formula, symmetry, theory, magnetization M [Bohr magnetons per atom]
monoclinic Sr3MnRhO6, "C2/c, monoclinic", r²SCAN, 0.00